Simulation summary

Within r2SCAN on HSE06 geometries, oxygen-site fluorine paired with aluminum-site gallium in θ-Al<sub>2</sub>O<sub>3</sub> (charge 0, spin 1/2, on the Al site with 4 O at a mean 1.77 Å and the O site with 3 Al at a mean 1.83 Å, about Cs symmetry, nucleus: O with 1 Ga at 1.89 Å and 3 Al at 1.89 to 1.92 Å, 1.89 Å from the atom with the most spin) (remark: this charge is never the stable one; in a test radical the isotropic part was over 25% off the all-electron value) is found to have an isotropic ¹⁷O hyperfine coupling a of -132 MHz and an axial ¹⁷O hyperfine coupling b (A∥ = a + 2b) of -14.7 MHz.
Hafnium-site gallium paired with a vacant oxygen site in ZrHfO<sub>4</sub> (space group Pc, #7) (polar orthorhombic phase, Hf and Zr in alternate (001) planes, charge 0, spin 1/2, on the O site with 2 Hf and 1 Zr at a mean 2.11 Å, about C1 symmetry, nucleus: O with 1 Ga at 1.99 Å and 2 Zr at 2.01 to 2.13 Å, 1.99 Å from the atom with the most spin) was studied in r2SCAN on HSE06 geometries (remark: this charge is never the stable one; in a test radical the isotropic part was over 25% off the all-electron value), where its isotropic ¹⁷O hyperfine coupling a equals -30.0 MHz and its axial ¹⁷O hyperfine coupling b (A∥ = a + 2b) equals -6.34 MHz.
Zirconium-site platinum in m-ZrO<sub>2</sub> (charge -1, spin 1/2, about C1 symmetry, nucleus: O with 3 Zr at 2.08 to 2.19 Å and 1 Pt at 2.29 Å, 2.29 Å from the atom with the most spin) was studied in DD-PBE0 on HSE06 geometries (remark: this charge is never the stable one), where its isotropic ¹⁷O hyperfine coupling a equals -94.4 MHz, its axial ¹⁷O hyperfine coupling b (A∥ = a + 2b) equals -16.3 MHz, its quadrupole coupling eQVzz/h of ¹⁷O equals -2.45 MHz and its net spin on the atom (in its Voronoi cell) equals 0.113 electrons.
Oxygen-site fluorine paired with hafnium-site titanium in zircon-type HfSiO<sub>4</sub> (charge -1, spin 1, about Cs symmetry, nucleus: O with 1 Si at 1.60 Å, 1 Hf at 2.17 Å and 1 Ti at 2.19 Å, 2.19 Å from the atom with the most spin, mean of 2 alike) was studied in DD-PBE0 on HSE06 geometries, where its isotropic ¹⁷O hyperfine coupling a equals 3.02 MHz, its axial ¹⁷O hyperfine coupling b (A∥ = a + 2b) equals 0.45 MHz, its quadrupole coupling eQVzz/h of ¹⁷O equals -2.75 MHz and its net spin on the atom (in its Voronoi cell) equals 0.026 electrons.
Oxygen-site selenium in m-HfO<sub>2</sub> (charge +1, spin 1/2, on the O site with 3 Hf at a mean 2.08 Å, about C1 symmetry, nucleus: O with 4 Hf at 2.17 to 2.27 Å, 2.81 Å from the atom with the most spin) was studied in HSE (remark: this charge is never the stable one), where its isotropic ¹⁷O hyperfine coupling a equals -26.6 MHz, its axial ¹⁷O hyperfine coupling b (A∥ = a + 2b) equals -9.50 MHz, its quadrupole coupling eQVzz/h of ¹⁷O equals -0.61 MHz, its field-gradient asymmetry η equals 0.37, its net spin on the atom (in its Voronoi cell) equals 0.065 electrons and its net s spin on the atom (in its PAW sphere) equals 0.003 electrons.
Titanium-site nickel in rutile TiO<sub>2</sub> (space group P4<sub>2</sub>/mnm, #136) (charge +1, spin 1/2, about C1 symmetry, nucleus: O with 3 Ti at 1.89 to 2.05 Å, 2.78 Å from the atom with the most spin, mean of 2 alike) was studied in PBEsol on HSE06 geometries (remark: this charge is never the stable one; the ground state is unsure), where its isotropic ¹⁷O hyperfine coupling a equals -2.48 MHz, its axial ¹⁷O hyperfine coupling b (A∥ = a + 2b) equals -4.86 MHz, its quadrupole coupling eQVzz/h of ¹⁷O equals 0.87 MHz and its net spin on the atom (in its Voronoi cell) equals 0.030 electrons.
Within PBEsol on HSE06 geometries, gallium-site calcium paired with a vacant gallium site in monoclinic Ga<sub>2</sub>O<sub>3</sub> (charge -1, spin 1/2, on the Ga site with 4 O at a mean 1.84 Å and the Ga site with 6 O at a mean 2.00 Å, about C1 symmetry, nucleus: O with 1 O at 1.30 Å and 1 Ga at 1.97 Å, 1.3 Å from the atom with the most spin) is found to have an isotropic ¹⁷O hyperfine coupling a of -20.5 MHz, an axial ¹⁷O hyperfine coupling b (A∥ = a + 2b) of -74.7 MHz, a quadrupole coupling eQVzz/h of ¹⁷O of -13.2 MHz and a net spin on the atom (in its Voronoi cell) of 0.440 electrons.
Al on Si's site next to Sn on Si's site in α-quartz SiO2 (space group P3221) (charge +1, spin 1, about C1 symmetry, nucleus: O with 1 Al at 1.81 Å and 1 Sn at 2.05 Å, with the most spin) was studied in DD-PBE0 on HSE06 geometries (remark: HSE06, which gave the structure, may spread the hole too far), where its isotropic ¹⁷O hyperfine coupling a equals -30.3 MHz, its axial ¹⁷O hyperfine coupling b (A∥ = a + 2b) equals -68.5 MHz, its quadrupole coupling eQVzz/h of ¹⁷O equals -15.2 MHz and its net spin on the atom (in its Voronoi cell) equals 0.950 electrons.
Within HSE, tin-site tantalum paired with a vacant tin site in tetragonal rutile SnO<sub>2</sub> (charge -2, spin 1/2, about C1 symmetry, nucleus: O with 3 Sn at 2.07 to 2.08 Å, 2.63 Å from the atom with the most spin) is found to have an isotropic ¹⁷O hyperfine coupling a of -12.6 MHz, an axial ¹⁷O hyperfine coupling b (A∥ = a + 2b) of -11.2 MHz, a quadrupole coupling eQVzz/h of ¹⁷O of 5.89 MHz, a field-gradient asymmetry η of 0.10, a net spin on the atom (in its Voronoi cell) of 0.059 electrons and a net s spin on the atom (in its PAW sphere) of 0.002 electrons.
Oxygen-site nitrogen paired with oxygen-site nitrogen in cubic Y<sub>2</sub>O<sub>3</sub> (charge +2, spin 1, about C2 symmetry, nucleus: O with 4 Y at 2.17 to 2.36 Å, 4.66 Å from the atom with the most spin, mean of 2 alike) was studied in r2SCAN on HSE06 geometries (remark: in a test radical the isotropic part was over 25% off the all-electron value), where its isotropic ¹⁷O hyperfine coupling a equals -1.31 MHz and its axial ¹⁷O hyperfine coupling b (A∥ = a + 2b) equals -0.46 MHz.
Magnesium-site aluminum paired with magnesium-site boron in periclase (MgO) (charge +1, spin 1/2, about Cs symmetry, nucleus: O with 5 Mg at 1.96 to 2.05 Å, 2.76 Å from the atom with the most spin) was studied in r2SCAN on HSE06 geometries (remark: in a test radical the isotropic part was over 25% off the all-electron value), where its isotropic ¹⁷O hyperfine coupling a equals -43.2 MHz and its axial ¹⁷O hyperfine coupling b (A∥ = a + 2b) equals -4.78 MHz.
Oxygen-site fluorine paired with germanium-site silicon in alpha-quartz GeO<sub>2</sub> (charge 0, spin 1/2, about C1 symmetry, nucleus: O with 2 Ge at 1.74 to 1.78 Å, 1.78 Å from the atom with the most spin) was studied in DD-PBE0 on HSE06 geometries (remark: this charge is never the stable one), where its isotropic ¹⁷O hyperfine coupling a equals -62.8 MHz, its axial ¹⁷O hyperfine coupling b (A∥ = a + 2b) equals -21.4 MHz, its quadrupole coupling eQVzz/h of ¹⁷O equals -6.89 MHz and its net spin on the atom (in its Voronoi cell) equals 0.122 electrons.
Within HSE, oxygen-site nitrogen paired with a vacant oxygen site in zircon (ZrSiO<sub>4</sub>) (charge 0, spin 1/2, about Cs symmetry, nucleus: O with 1 Si at 1.63 Å and 2 Zr at 2.13 to 2.26 Å, 1.63 Å from the atom with the most spin, mean of 2 alike) (remark: this charge is never the stable one) is found to have an isotropic ¹⁷O hyperfine coupling a of -24.0 MHz, an axial ¹⁷O hyperfine coupling b (A∥ = a + 2b) of -6.66 MHz, a quadrupole coupling eQVzz/h of ¹⁷O of -2.86 MHz, a field-gradient asymmetry η of 0.79, a net spin on the atom (in its Voronoi cell) of 0.042 electrons and a net s spin on the atom (in its PAW sphere) of 0.003 electrons.